compound, theory, remark, adsorption energy ΔE_ads (exothermic negative) [eV], "reaction energy to form it from the gases HF, SiH4 and H2 [eV]"
SiF4 adsorbed on the (010) surface of NiSi with mixed Ni/Si termination (lattice parameters b < a < c), rev-vdW-DF2, this method missed its lab check, -0.20, -5.35